First-principles data

According to r2SCAN, the (001) surface of NaCl-type cesium iodide (slab thickness = 3.8 Å) (remark: doubtful: it includes the strain energy of another functional's geometry) has an E_surf of 0.09 J/m^2.
According to PBEsol, the (11-20) surface of tin carbide [P3m1, No. 156] (slab thickness = 3.5 Å) has an IP of 4.08 eV.
According to PBEsol, Hf2Zr2TaNbN6 [C2] has a crystal density of 11.09 g cm⁻³, a mean nearest-neighbour (NN) spacing of 2.213 angstrom, a unit-cell edge length a of 5.471 angstrom, a b of 9.516 angstrom, a cell length c of 5.468 angstrom and a β angle of the conventional unit cell of 109.3 °.
At the r2SCAN level, the (110) surface of PtNiAl2 [Pmmm, No. 47] (slab thickness = 6.4 Å) shows an E_vac − EF of 4.83 eV.
According to LDA, the (110) surface of NaCl-type strontium oxide (slab thickness = 3.6 Å) has an EA of 1.58 eV. In experiments on SrO (Fm-3m), the electron affinity is 1 eV.
According to r2SCAN, GeSi2O6 [C222, No. 21] has a cell volume per atom of 14.5 Å³/atom.
According to PBEsol, the (110) surface of CrCo2Al [Fm-3m] (8.0 Å film) (remark: doubtful) has a mean nearest-neighbour (NN) spacing of 2.357 angstrom, a vertical distance between the film's topmost and bottommost nuclei of 6.281 angstrom and a minimum interatomic distance of 2.267 angstrom.
At the PBEsol level, gallium on the cadmium site (next to 1 S and 3 Se) in Cd2SSe [P3m1, No. 156] (Ga doping level: 25%) (remark: doubtful) shows a ΔV/V (per-atom volumes) of -2.171 %.
According to PBEsol, neutral antisite selenium on the sulfur sublattice (site 3 of 5) in a sheet of TiSn3S7Se (supercell size: 36 atoms, reference: pure elements) (remark: doubtful: it includes the strain energy of another functional's geometry) has a formation enthalpy of 0.24 eV.
According to RPBE, the (100) surface of Ni2GeSi [Pmn2_1, No. 31] (slab thickness = 3.4 Å) has an E_vac − EF of 4.50 eV.
At the r2SCAN level, a neutral hafnium monovacancy (5-fold site) in Hf4CN2 [I4/mmm, No. 139] (calculated in a cell of 35 atoms) shows a mean density of states in a window of roughly ±0.4 eV centred on EF of 0.384 states/eV per atom.
According to PBEsol, Ti2TaGe3 [P2/c, No. 13] has a mean density of states in a window of roughly ±0.4 eV centred on EF of 0.596 states/eV per atom.
According to r2SCAN, Cs2InBiBr4Cl2 [I4/mmm, No. 139] has a calculated energy band gap of 1.10 eV.
According to optB88-vdW, titanium on the lutetium site in LuPd3 [Pm-3m, No. 221] (Ti doping level: 12.5%) (remark: doubtful) has a mean density of states in a window of roughly ±0.4 eV centred on EF of 0.429 states/eV per atom.
At the PET-OMat-S (machine-learned potential) level, the (111) surface of L12 LaPd3 [Pm-3m, No. 221] (slab thickness = 9.6 Å) shows an E_surf of 0.97 J/m^2.
At the PET-OMat-S (machine-learned potential) level, germanium on the aluminum site (next to 8 Al, 1 Nb and 3 Ti) in TiNbAl6 [C2/m, No. 12] (sublattice concentration 1/18) shows a substitution energy E_sub of 0.30 eV.
According to MACE-MPA-0 (machine-learned potential), Pb4TeS3 [Pm-3m, No. 221] has a Hill shear modulus of 22.36 GPa, a VRH Young's modulus of 57.54 GPa, a Hill-averaged Poisson ratio of 0.286, a longitudinal sound velocity vl (polycrystalline) of 3.181 km s⁻¹, a transverse sound velocity vt of the polycrystalline aggregate of 1.740 km s⁻¹ and a Debye temperature (elastic) of 186.8 K.
At the vdW-DF-cx level, RuNiAl2 [P4/mmm, No. 123] (remark: doubtful: it includes the strain energy of another functional's geometry) shows a ΔEf of -0.67 eV atom⁻¹.
At the PBEsol level, the (110) surface of MnFe2Co [P4mm, No. 99] (slab thickness = 3.9 Å) shows a mean density of states in a window of roughly ±0.2 eV centred on EF of 1.220 states/eV per atom, a spin polarization near the Fermi level of -39.71 % and a largest on-site spin moment of 3.369 Bohr magnetons.
At the revPBE level, silicon on the indium site (next to 4 Sb) in In2AlAsSb2 [P3m1, No. 156] (Si doping level: 25%) (remark: doubtful) shows a mean density of states in a window of roughly ±0.4 eV centred on EF of 0.173 states/eV per atom.
According to HSE03, the (110) surface of CsRbFCl [P4mm] (12.6 Å film) has an IP of 6.69 eV.
According to PET-OMAD-S+D3(BJ) (machine-learned potential), a 2D slab of 1T-tin diselenide (3-layer stack) has a cleaving energy of 0.65 J/m^2.
At the HSE06 level, cubic perovskite potassium manganese fluoride [Pm-3m, No. 221] (remark: not the ground state) shows a calculated width of the largest electronic gap close to EF of 3.894 eV, a calculated gap between the highest occupied and lowest unoccupied levels of 3.894 eV and a largest on-site spin moment of 4.659 Bohr magnetons. Experimentally, it has an ordered moment of 5 μB (perovskite, for Mn).
According to LDA, the (001) surface of lanthanum yttrium oxide [C2/m, No. 12] (slab thickness = 11.4 Å) has an IP of 5.31 eV.